When an O atom (bonded to 3 Ga; 2.88 Å from the defect) at an O vacancy (charge +2; the missing O was bonded to 3 Ga; nearest metals Ga at 1.9 Å, Ga at 1.9 Å, Ga at 2.0 Å, Ga at 3.1 Å and Ga at 3.2 Å) in Ga2O3 (amorphous) is calculated with DFT-r2SCAN (remark: not checked against measurements; a learned potential made the glass; without the cell's charged background, about 0.2 eV higher per unit of positive charge; with the core hole its sign may differ), the initial-state O 1s core-level binding energy shift relative to the O average in the defect-free film is -0.18 eV and the initial-state O 1s core-level binding energy shift relative to the same atom in the defect-free structure is 0.23 eV.
We ran DFT (LDA) on tetragonal P42/nmc ZrO2 (epitaxially strained to the (011) plane of the polar phase at -3% biaxial strain, in its own lowest-energy orientation) (remark: the same calculation in r2SCAN+rVV10 missed its lab check) and found that its film energy relative to the polar orthorhombic phase (Pca2_1) film is -33.8 meV per formula unit.